Relaxed structures from a DFT study of Mn on Ga's site in Ga3AlP4 (P-43m)

They can include metastable forms and reference structures, such as a clean host or a free molecule. Learned potentials proposed many of the starting structures, and made any amorphous part.

A periodic cell (Al6Ga17MnP24, charge +4, net moment 2 μB), relaxed in HSE06:
48
Lattice="-5.4595 -5.4595 5.4595 -5.4595 5.4595 5.4595 -5.4595 0 -10.9189" pbc="T T T"
P -6.858 1.364 -6.82
Ga -8.164 -2.716 -5.475
Al -10.876 0 -5.453
Al -5.394 0.01 -5.47
Ga -8.212 2.744 -5.45
P -9.524 -4.088 -4.092
P -6.795 -1.336 -4.113
P -9.549 1.382 -4.084
Ga -8.153 0.011 -2.782
Mn -10.919 -2.735 -2.721
Ga -13.673 0.011 -2.679
Ga -2.726 -0.011 -2.729
Ga -10.917 2.745 -2.73
Ga -5.446 2.716 -2.72
P -9.525 -1.363 -1.37
P -4.088 -1.357 -1.361
P -12.281 1.383 -1.373
P -6.83 1.368 -1.366
P -9.544 4.088 -1.366
Ga -8.162 -2.766 0
Al -10.955 -0.002 -0.01
Al -5.475 -0.01 -0.009
Al -0.069 0.014 0.014
Ga -8.188 2.723 -0.006
P -9.546 1.347 1.344
P -9.538 -4.077 1.377
P -6.829 -1.364 1.363
P -12.286 -1.347 1.368
P -4.126 1.368 1.366
P -6.826 4.097 1.361
Ga -5.462 -2.75 2.716
Ga -8.19 -0.017 2.725
Ga -2.747 -0.017 2.675
Ga -10.888 2.707 2.729
Ga -5.485 2.715 2.736
Ga -13.626 -0.017 2.782
P -6.839 -4.072 4.082
P -9.547 -1.36 4.099
P -4.089 -1.346 4.09
P -6.832 1.343 4.109
P -12.251 1.366 4.096
Ga -8.207 -2.761 5.463
Al -10.902 -0.008 5.473
Ga -8.186 2.72 5.457
P -6.84 -1.361 6.831
P -9.535 1.366 6.824
P -6.834 4.085 6.828
P -9.584 -1.328 9.576

A periodic cell (Al6Ga17MnP24, charge -2, net moment 4 μB), relaxed in HSE06:
48
Lattice="-5.4595 -5.4595 5.4595 -5.4595 5.4595 5.4595 -5.4595 0 -10.9189" pbc="T T T"
P -6.815 -1.357 -9.548
Ga -8.195 -0.008 -8.16
P -9.556 -1.383 -6.799
P -6.842 1.319 -6.789
Ga -8.183 -2.78 -5.452
Ga -8.194 2.68 -5.467
Al -5.474 -0.01 -5.445
P -9.537 -4.136 -4.122
P -6.826 -1.383 -4.083
P -9.563 1.351 -4.084
Mn -10.921 -2.725 -2.725
Ga -5.466 -2.725 -2.71
Ga -8.178 0.003 -2.705
Ga -2.729 -0.008 -2.729
Ga -10.918 2.712 -2.729
P -6.831 -4.102 -1.355
P -4.098 -1.351 -1.351
P -12.273 1.35 -1.372
P -6.802 1.386 -1.363
P -9.557 4.103 -1.371
P -9.519 -1.33 -1.324
Ga -8.182 -2.7 0.004
Al -16.358 -0.008 -0.012
Al -10.891 0.008 0.007
Al -5.46 0.005 0.009
Ga -8.194 2.745 -0.009
P -12.276 -1.382 1.337
P -9.542 -4.102 1.357
P -6.809 -1.352 1.386
P -9.552 1.386 1.379
P -4.081 1.359 1.354
P -6.821 4.107 1.356
Ga -10.91 -2.72 2.704
Ga -13.638 -0.007 2.698
Ga -8.187 0.005 2.731
Ga -5.447 2.735 2.71
Ga -5.463 -2.722 2.755
P -6.83 -4.104 4.101
P -9.568 -1.35 4.078
P -6.819 1.387 4.08
P -4.088 4.078 4.083
Ga -8.189 -2.7 5.452
Al -10.919 0.003 5.454
Al -5.48 0.008 5.451
Ga -8.18 2.745 5.466
P -6.851 -1.331 6.781
P -9.571 1.386 6.821
Ga -8.195 0.003 8.161

A periodic cell (Al6Ga17MnP24, charge +4, net moment 4 μB), relaxed in HSE06:
48
Lattice="-5.4595 -5.4595 5.4595 -5.4595 5.4595 5.4595 -5.4595 0 -10.9189" pbc="T T T"
P -6.862 1.352 -6.808
Ga -8.166 -2.699 -5.48
Al -10.873 0.002 -5.46
Al -5.407 0.003 -5.463
Ga -8.206 2.766 -5.442
P -9.529 -4.087 -4.094
P -6.808 -1.347 -4.11
P -9.547 1.382 -4.096
Ga -8.163 0.014 -2.785
Mn -10.929 -2.728 -2.718
Ga -13.662 0.008 -2.684
Ga -2.721 -0.001 -2.737
Ga -10.918 2.723 -2.731
P -9.523 -1.363 -1.361
P -4.101 -1.37 -1.358
P -12.284 1.378 -1.363
P -6.831 1.356 -1.361
P -9.552 4.088 -1.363
P -15.031 -1.338 -1.342
Ga -8.161 -2.772 0.012
Al -10.949 -0.001 -0.008
Al -5.46 -0.004 -0.008
Al -0.049 0.01 0.009
Ga -8.176 2.72 -0.019
P -9.559 -4.082 1.384
P -6.829 -1.364 1.364
P -12.285 -1.347 1.375
P -9.55 1.345 1.354
P -4.117 1.373 1.371
P -6.837 4.086 1.382
Ga -10.917 -2.728 2.735
Ga -5.449 -2.736 2.711
Ga -8.169 -0.008 2.722
Ga -2.743 -0.014 2.675
Ga -10.894 2.72 2.709
Ga -5.458 2.726 2.741
Ga -13.634 -0.011 2.775
P -6.831 -4.083 4.083
P -9.556 -1.359 4.104
P -4.09 -1.354 4.091
P -12.263 1.37 4.096
P -6.834 1.351 4.116
Ga -8.203 -2.769 5.442
Al -10.907 -0.003 5.456
Ga -8.183 2.718 5.455
P -6.848 -1.358 6.815
P -9.549 1.352 6.834
P -6.828 4.085 6.827

A periodic cell (Al6Ga17MnP24, charge +2, net moment 2 μB), relaxed in DD-RSH-CAM:
48
Lattice="-5.4595 -5.4595 5.4595 -5.4595 5.4595 5.4595 -5.4595 0 -10.9189" pbc="T T T"
P -6.896 1.298 -6.755
P -9.56 4.101 -6.812
Ga -8.159 -2.695 -5.49
Al -10.893 0.024 -5.48
Al -5.411 -0.007 -5.442
Ga -8.216 2.76 -5.429
P -9.487 -4.151 -4.157
P -6.811 -1.362 -4.103
P -9.566 1.358 -4.087
Ga -8.149 0.029 -2.763
Mn -10.92 -2.726 -2.722
Ga -2.725 -0.013 -2.732
Ga -10.92 2.739 -2.729
Ga -5.45 2.725 -2.725
P -4.087 -1.364 -1.361
P -12.271 1.359 -1.365
P -6.81 1.365 -1.354
P -9.557 4.091 -1.359
P -9.481 -1.305 -1.3
Ga -8.153 -2.767 0.028
Al -10.939 0.023 0.023
Al -5.453 -0.01 -0.012
Al -0.045 -0.005 -0.015
Ga -8.184 2.725 -0.002
P -9.549 -4.093 1.372
P -12.272 -1.361 1.365
P -6.808 -1.35 1.362
P -9.54 1.362 1.366
P -4.114 1.363 1.361
P -6.823 4.091 1.363
Ga -5.463 -2.737 2.72
Ga -8.187 -0.013 2.729
Ga -2.748 -0.018 2.685
Ga -10.901 2.729 2.735
Ga -5.469 2.731 2.726
Ga -13.629 -0.016 2.774
P -6.824 -4.092 4.088
P -9.567 -1.351 4.095
P -4.108 -1.363 4.097
P -12.259 1.364 4.098
P -6.829 1.359 4.092
Ga -8.219 -2.765 5.429
Al -10.924 -0.011 5.47
Ga -8.188 2.722 5.457
P -6.89 -1.308 6.761
P -9.564 1.364 6.81
P -6.821 4.092 6.818
Ga -8.22 0.028 8.218

A periodic cell (Al6Ga17MnP24, charge +1, net moment 3 μB), relaxed in DD-RSH-CAM:
48
Lattice="-5.4595 -5.4595 5.4595 -5.4595 5.4595 5.4595 -5.4595 0 -10.9189" pbc="T T T"
P -6.812 -1.344 -9.555
P -9.56 -1.373 -6.816
P -6.908 1.359 -6.751
Al -10.909 -5.446 -5.453
Ga -8.145 -2.735 -5.498
Al -10.896 0.003 -5.467
Al -5.444 0.01 -5.466
Ga -8.233 2.744 -5.421
P -9.477 -4.1 -4.153
P -6.807 -1.366 -4.115
P -9.58 1.358 -4.078
P -4.091 1.35 -4.094
Ga -8.158 0.01 -2.769
Mn -10.911 -2.759 -2.734
Ga -2.721 -0.012 -2.727
Ga -10.917 2.748 -2.729
Ga -5.444 2.719 -2.733
P -4.09 -1.367 -1.361
P -12.252 1.359 -1.387
P -6.813 1.357 -1.364
P -9.553 4.115 -1.371
P -9.482 -1.297 -1.288
Ga -8.16 -2.775 0.018
Al -10.94 0.014 0.018
Al -5.455 -0.01 -0.009
Ga -8.188 2.735 -0.017
P -12.265 -1.377 1.364
P -6.819 -1.353 1.36
P -4.112 1.348 1.362
P -9.545 1.367 1.359
P -6.82 4.087 1.364
Ga -5.469 -2.73 2.732
Ga -13.63 -0.003 2.717
Ga -8.191 -0.004 2.73
Ga -2.738 -0.003 2.725
Ga -10.91 2.733 2.733
Ga -5.464 2.721 2.728
P -6.813 -4.104 4.099
P -9.562 -1.357 4.1
P -12.265 1.352 4.09
P -6.831 1.357 4.108
P -4.115 4.09 4.103
Ga -8.212 -2.772 5.439
Al -10.924 -0.006 5.467
Ga -8.185 2.736 5.475
P -6.908 -1.305 6.773
P -9.569 1.367 6.822
Ga -8.226 0.021 8.219

A periodic cell (Al6Ga17MnP24, net moment 4 μB), relaxed in DD-RSH-CAM:
48
Lattice="-5.4595 -5.4595 5.4595 -5.4595 5.4595 5.4595 -5.4595 0 -10.9189" pbc="T T T"
P -6.813 -1.343 -9.55
P -9.534 -1.367 -6.813
P -6.892 1.355 -6.742
Ga -8.132 -2.739 -5.49
Al -5.439 0.016 -5.456
Ga -8.246 2.737 -5.428
P -9.488 -4.103 -4.164
P -6.798 -1.36 -4.1
P -9.58 1.342 -4.075
P -4.083 1.357 -4.085
Mn -10.915 -2.729 -2.73
Ga -8.189 -0.026 -2.73
Ga -2.722 -0.015 -2.728
Ga -10.917 2.738 -2.729
Ga -5.469 2.724 -2.746
P -12.255 1.342 -1.39
P -6.826 1.358 -1.372
P -9.552 4.117 -1.376
P -9.497 -1.359 -1.272
P -4.095 -1.359 -1.346
Ga -8.145 -2.736 0.045
Al -10.919 -0.01 0.009
Al -5.47 -0.001 0.001
Ga -8.196 2.733 -0.013
P -4.11 1.363 1.344
P -6.817 4.097 1.346
P -12.292 -1.372 1.36
P -6.801 -1.357 1.389
P -9.56 1.366 1.358
Ga -5.444 -2.726 2.745
Ga -13.633 0.024 2.722
Ga -8.191 0.008 2.73
Ga -2.736 0.021 2.723
Ga -10.905 2.733 2.741
Ga -5.468 2.726 2.718
P -6.823 -4.098 4.089
P -9.578 -1.36 4.073
P -12.264 1.365 4.111
P -6.815 1.361 4.103
P -4.123 4.099 4.093
Ga -8.225 -2.734 5.414
Al -5.458 -5.439 5.456
Al -10.906 0.003 5.46
Al -5.46 -0.018 5.456
Ga -8.178 2.734 5.47
P -6.891 -1.36 6.75
P -9.553 1.368 6.831
Ga -8.194 -0.018 8.182

A periodic cell (Al6Ga17MnP24, charge -1, net moment 5 μB), relaxed in DD-RSH-CAM:
48
Lattice="-5.4595 -5.4595 5.4595 -5.4595 5.4595 5.4595 -5.4595 0 -10.9189" pbc="T T T"
P -6.816 -1.353 -9.555
Ga -8.199 -0.02 -8.159
P -9.569 -1.378 -6.796
P -6.86 1.297 -6.771
Ga -8.179 -2.763 -5.459
Ga -8.196 2.696 -5.461
Al -5.482 -0.019 -5.442
P -9.516 -4.16 -4.146
P -6.828 -1.38 -4.075
P -9.567 1.355 -4.087
P -4.087 1.352 -4.108
Mn -10.917 -2.726 -2.728
Ga -5.469 -2.727 -2.703
Ga -8.18 0.01 -2.707
Ga -2.727 -0.002 -2.73
Ga -10.917 2.728 -2.73
P -12.266 1.355 -1.371
P -6.795 1.381 -1.361
P -9.558 4.106 -1.363
P -4.095 -1.357 -1.35
P -9.507 -1.305 -1.305
Ga -8.18 -2.705 0.008
Al -16.351 -0.019 -0.015
Al -10.893 0.016 0.01
Al -5.457 0.006 0.008
Ga -8.192 2.734 -0.009
P -12.265 -1.378 1.337
P -6.819 4.103 1.35
P -6.807 -1.356 1.383
P -9.558 1.39 1.383
P -4.082 1.353 1.354
Ga -10.908 -2.729 2.705
Ga -13.636 -0.02 2.699
Ga -8.187 0.013 2.73
Ga -5.445 2.733 2.704
Ga -5.466 -2.729 2.754
P -6.827 -4.108 4.108
P -9.568 -1.356 4.077
P -12.293 1.353 4.104
P -6.816 1.391 4.077
P -4.086 4.081 4.075
Ga -8.194 -2.704 5.45
Al -10.918 0.007 5.452
Al -5.481 0.016 5.451
Ga -8.182 2.734 5.468
P -6.866 -1.306 6.765
P -9.578 1.381 6.821
Ga -8.193 0.01 8.166

A periodic cell (Al6Ga17MnP24, charge +4), relaxed in DD-RSH-CAM:
48
Lattice="-5.4595 -5.4595 5.4595 -5.4595 5.4595 5.4595 -5.4595 0 -10.9189" pbc="T T T"
P -6.75 1.482 -6.922
P -9.547 -1.327 -6.82
Ga -8.172 -2.71 -5.468
Al -5.401 0.021 -5.488
Ga -8.198 2.755 -5.454
Al -10.887 -0.016 -5.428
P -6.804 -1.314 -4.129
P -9.55 1.381 -4.1
P -9.642 -3.978 -4
P -12.188 -1.437 -3.98
Ga -8.186 -0.004 -2.776
Mn -10.919 -2.735 -2.732
Ga -13.646 0.009 -2.677
Ga -2.728 -0.006 -2.73
Ga -10.911 2.743 -2.726
Ga -5.462 2.719 -2.7
P -9.646 -1.442 -1.472
P -4.082 -1.368 -1.367
P -6.839 1.337 -1.36
P -12.275 1.382 -1.353
P -9.55 4.096 -1.358
P -15.029 -1.322 -1.339
Ga -8.189 -2.764 -0.022
Al -10.945 -0.021 -0.023
Al -5.458 -0.017 -0.01
Al -0.049 0.02 0.025
Ga -8.194 2.717 -0.011
P -6.833 -1.368 1.331
P -9.539 1.321 1.333
P -9.559 -4.066 1.362
P -12.287 -1.325 1.37
P -4.112 1.373 1.372
P -6.834 4.091 1.362
Ga -5.456 -2.744 2.708
Ga -8.192 -0.044 2.724
Ga -2.724 -0.013 2.668
Ga -10.885 2.703 2.696
Ga -5.489 2.715 2.749
Ga -13.641 -0.01 2.786
P -6.819 -4.073 4.095
P -9.546 -1.366 4.138
P -6.832 1.318 4.124
P -12.262 1.38 4.086
Ga -8.171 -2.752 5.49
Al -10.92 -0.006 5.475
Ga -8.193 2.699 5.461
P -9.538 1.341 6.827
P -6.819 4.087 6.813

A periodic cell (Al6Ga17MnP24, charge +4, net moment 2 μB), relaxed in DD-RSH-CAM:
48
Lattice="-5.4595 -5.4595 5.4595 -5.4595 5.4595 5.4595 -5.4595 0 -10.9189" pbc="T T T"
P -6.902 1.303 -6.756
Ga -8.159 -2.702 -5.478
Al -10.873 0.009 -5.46
Al -5.399 -0.002 -5.455
Ga -8.213 2.759 -5.443
P -9.492 -4.14 -4.157
P -6.786 -1.343 -4.101
P -9.554 1.383 -4.089
Ga -8.148 0.019 -2.784
Mn -10.918 -2.731 -2.71
Ga -13.671 0.011 -2.688
Ga -2.728 -0.02 -2.731
Ga -10.918 2.73 -2.73
Ga -5.455 2.719 -2.741
P -4.092 -1.355 -1.353
P -12.28 1.382 -1.369
P -6.812 1.366 -1.356
P -9.552 4.09 -1.358
P -9.469 -1.295 -1.302
Ga -8.151 -2.762 0.016
Al -10.954 0.014 -0.002
Al -5.461 -0.014 -0.005
Al -0.06 0 -0.008
Ga -8.184 2.709 -0.01
P -9.541 -4.079 1.376
P -6.81 -1.352 1.371
P -12.279 -1.337 1.367
P -9.546 1.354 1.355
P -4.119 1.368 1.362
P -6.831 4.099 1.36
Ga -5.455 -2.75 2.731
Ga -8.185 -0.02 2.723
Ga -2.745 -0.023 2.678
Ga -10.897 2.705 2.735
Ga -5.473 2.708 2.727
Ga -13.634 -0.014 2.776
P -6.838 -4.078 4.082
P -9.567 -1.351 4.093
P -4.1 -1.344 4.093
P -6.833 1.348 4.111
P -12.255 1.364 4.105
Ga -8.217 -2.761 5.439
Al -10.911 -0.016 5.468
Ga -8.19 2.708 5.461
P -6.89 -1.309 6.766
P -9.559 1.364 6.819
P -6.825 4.087 6.817
P -9.587 -1.338 9.563

A periodic cell (Al6Ga17MnP24, charge -2, net moment 4 μB), relaxed in DD-RSH-CAM:
48
Lattice="-5.4595 -5.4595 5.4595 -5.4595 5.4595 5.4595 -5.4595 0 -10.9189" pbc="T T T"
P -6.813 -1.354 -9.551
Ga -8.202 -0.012 -8.164
P -9.559 -1.38 -6.794
P -6.854 1.294 -6.768
Ga -8.178 -2.783 -5.458
Ga -8.199 2.677 -5.461
Al -5.472 -0.018 -5.434
P -9.525 -4.16 -4.143
P -6.828 -1.384 -4.081
P -9.569 1.346 -4.084
P -4.082 1.354 -4.103
Mn -10.921 -2.727 -2.725
Ga -5.468 -2.724 -2.707
Ga -8.172 0.011 -2.703
Ga -2.729 -0.014 -2.729
Ga -10.918 2.713 -2.728
P -12.267 1.345 -1.372
P -6.795 1.386 -1.357
P -9.56 4.107 -1.369
P -6.829 -4.103 -1.35
P -4.1 -1.351 -1.347
P -9.508 -1.307 -1.304
Ga -8.178 -2.698 0.01
Al -10.888 0.019 0.018
Al -5.459 0.001 0.009
Ga -8.193 2.747 -0.01
P -12.273 -1.379 1.332
P -4.084 1.357 1.348
P -6.802 -1.351 1.386
P -9.549 1.39 1.383
P -6.818 4.108 1.353
Ga -10.911 -2.72 2.701
Ga -13.631 -0.011 2.702
Ga -8.187 0 2.731
Ga -5.445 2.736 2.707
Ga -5.462 -2.723 2.757
P -6.83 -4.108 4.102
P -9.575 -1.35 4.078
P -6.822 1.391 4.076
P -4.085 4.077 4.081
Ga -8.194 -2.699 5.446
Al -5.483 0.019 5.44
Al -10.92 0 5.454
Ga -8.18 2.747 5.467
P -6.863 -1.308 6.762
P -9.578 1.386 6.814
Ga -8.201 0.011 8.16
Al -10.901 -0.016 10.896

A periodic cell (Al6Ga17MnP24, charge +4, net moment 4 μB), relaxed in DD-RSH-CAM:
48
Lattice="-5.4595 -5.4595 5.4595 -5.4595 5.4595 5.4595 -5.4595 0 -10.9189" pbc="T T T"
P -6.895 1.3 -6.758
Ga -8.157 -2.707 -5.484
Al -10.87 0.012 -5.472
Al -5.404 -0.007 -5.45
Ga -8.213 2.757 -5.44
P -9.491 -4.145 -4.154
P -6.805 -1.351 -4.107
P -9.554 1.374 -4.089
P -4.097 1.372 -4.076
Ga -8.156 0.014 -2.776
Mn -10.922 -2.723 -2.721
Ga -13.668 0.012 -2.695
Ga -2.722 -0.008 -2.737
Ga -10.917 2.722 -2.73
Ga -5.456 2.727 -2.731
P -4.107 -1.363 -1.352
P -12.276 1.37 -1.371
P -6.821 1.362 -1.353
P -9.554 4.094 -1.362
P -9.479 -1.305 -1.296
Ga -8.155 -2.768 0.023
Al -10.951 0.014 0.006
Al -5.46 -0.004 -0.007
Al -0.053 -0.005 -0.007
Ga -8.18 2.721 -0.018
P -12.28 -1.352 1.368
P -6.817 -1.353 1.371
P -9.55 1.356 1.363
P -4.122 1.368 1.363
P -6.831 4.09 1.377
Ga -5.453 -2.738 2.718
Ga -8.174 -0.005 2.721
Ga -2.748 -0.017 2.679
Ga -10.899 2.721 2.719
Ga -5.455 2.723 2.732
Ga -13.628 -0.014 2.771
P -6.832 -4.088 4.086
P -9.569 -1.352 4.097
P -4.094 -1.36 4.095
P -12.261 1.365 4.106
P -6.833 1.356 4.114
Ga -8.212 -2.766 5.433
Al -10.907 -0.004 5.458
Ga -8.181 2.72 5.457
P -6.891 -1.305 6.755
P -9.562 1.362 6.824
P -6.826 4.091 6.826
P -9.573 -1.343 9.572

A periodic cell (Al6Ga17MnP24, charge +1, atomic moments summing to 3 μB), relaxed in r2SCAN:
48
Lattice="-5.4595 -5.4595 5.4595 -5.4595 5.4595 5.4595 -5.4595 0 -10.9189" pbc="T T T"
P -6.819 -1.349 -9.55
P -9.547 -1.366 -6.829
P -6.876 1.433 -6.809
P -9.574 4.108 -6.8
Ga -8.139 -2.713 -5.504
Al -5.438 0.038 -5.479
Al -10.929 -5.422 -5.442
Al -10.894 -0.021 -5.442
Ga -8.234 2.752 -5.417
P -9.496 -4.034 -4.106
P -6.803 -1.351 -4.123
P -9.567 1.362 -4.076
P -12.286 -1.394 -4.049
Ga -8.171 -0.005 -2.763
Mn -10.915 -2.792 -2.733
Ga -13.669 0.001 -2.7
Ga -2.724 -0.012 -2.729
Ga -10.917 2.742 -2.73
Ga -5.455 2.72 -2.723
P -9.56 -1.394 -1.396
P -4.089 -1.371 -1.365
P -12.266 1.363 -1.384
P -6.836 1.357 -1.369
P -9.552 4.111 -1.372
Ga -8.172 -2.761 0
Al -10.941 -0.017 -0.011
Al -5.463 -0.007 -0.009
Ga -8.192 2.729 -0.006
P -9.55 1.347 1.347
P -9.543 -4.09 1.372
P -12.283 -1.369 1.374
P -6.832 -1.361 1.358
P -4.114 1.361 1.366
P -6.822 4.084 1.367
Ga -5.459 -2.734 2.722
Ga -13.631 0.006 2.741
Ga -8.189 -0.005 2.731
Ga -2.736 0.009 2.714
Ga -10.906 2.731 2.715
Ga -5.466 2.726 2.744
P -6.827 -4.086 4.091
P -9.547 -1.363 4.103
P -6.822 1.342 4.116
P -12.26 1.366 4.091
Ga -8.203 -2.759 5.459
Al -10.914 -0.004 5.469
Ga -8.182 2.729 5.463
P -9.543 1.363 6.827
